Calculated properties

Formula; Case; Method; Remark; Kinetic energy of the substrate at t = 1.2 fs [eV]; Kinetic energy of the substrate at t = 7.1 fs [eV]; Kinetic energy of the substrate at t = 13 fs [eV]; Kinetic energy of the substrate at t = 19 fs [eV]; Kinetic energy of the substrate at t = 25.3 fs [eV]; Kinetic energy of the substrate at t = 30 fs [eV]
bare W(110); one impact of a neutral 25 eV Ar atom, incident along the normal, on a line that passes 0.87 Å from W at the top and 0.84 Å from W 2.1 Å below the top, slab at 0 K, depths below the host's highest atom, negative above it; r²SCAN molecular dynamics; one trajectory, not a mean; 0.00; 0.00; 0.00; 0.00; 0.11; 1.60